| Crystal | Symmetry | Functional | G [GPa] | E [GPa] | experimental value |
|---|---|---|---|---|---|
| stannic sulfide | Fd3̄m | r2SCAN | 30 | 73 | - |
| Sr₂Al₃ intermetallic | Fdd2 | r2SCAN | 24 | 59 | - |
| Hf3NbRe3Os | P4mm | r²SCAN+rVV10 | 115 | 298 | - |
| LaZnGa₂AlP₄O | P6₃mc | PBEsol | 52 | 130 | - |
| Y₄Si₁₂O₅ | P3̄m1 | r2SCAN | 64 | 161 | - |
| LiTa8W4N16 | P4/mmm | r2SCAN | 189 | 475 | - |
| YSiI | P-3m1 | r2SCAN | 9 | 23 | - |
| scandium tungsten molybdenum boride (ScWMoB₆) | P3m1 | r2SCAN | 238 | 553 | - |
| ScOs2 | P63/mmc | r2SCAN | 64 | 177 | - |
| Pt₄Ge₃SiTe₄ | R3 | r²SCAN+rVV10 | 78 | 194 | - |
| CaZn intermetallic | Pm3̄m | PBEsol | 24 | 59 | - |
| Nb3Mo4 | R-3m | r2SCAN | 93 | 246 | - |
| LiCaN4 | P4/mmm | r2SCAN | 49 | 119 | - |
| sodium silver copper oxide (Na₂AgCu₃O₆) | C2/m | r²SCAN+U | 29 | 77 | - |
| BiTeF | R3̄m | r2SCAN | 17 | 47 | - |
| monoclinic MnSb2S4 | C2/m | r²SCAN+rVV10 | 12 | 31 | - |
| double perovskite Ba₂ScNbO₆ | - | r2SCAN | 101 | 250 | - |
| Ta3Mo3N4 | Cm | r2SCAN | 188 | 474 | - |
| Ni3Sn | P63/mmc | r2SCAN | 75 | 199 | - |
| barium gallium telluride (BaGa₄Te₇) | Pmn2₁ | r2SCAN | 10 | 26 | - |
| titanium digermanide | P6₂22 | PBEsol | 99 | 236 | - |
| titanium aluminum nitride (Ti₂AlN) | P6₃/mmc | r2SCAN | 130 | 311 | shear modulus 124 GPa (MAX phase, hexagonal), Young's modulus 285 GPa (211 MAX phase) |
| Zr₃TiSbTe₃ | P6̄m2 | r2SCAN | 64 | 155 | - |
| tantalum tungsten nitride (TaWN₂) | P6̄m2 | PBEsol | 210 | 532 | - |
| Y₂SiO₄(CO₃) | P1̄ | r2SCAN | 65 | 169 | - |
| Na₂In₂Bi₂Sb₅As | Pmn2₁ | r2SCAN | 12 | 31 | - |
| gallium aluminum antimonide (GaAl₄Sb₅) | I4̄ | r2SCAN | 33 | 82 | - |
| magnesium titanium oxide (Mg₂TiO₃) | P1̄ | r2SCAN | 117 | 287 | - |
| Zn₂GeS₄ | I4̄2m | r2SCAN | 28 | 69 | - |
| DyHS | P6₃/mmc | r²SCAN+rVV10 | 80 | 190 | - |
| Hg₂AsP₃ | P2₁ | r²SCAN+rVV10 | 29 | 74 | - |
| YSb₃S₆ | Pmn2₁ | r2SCAN | 15 | 36 | - |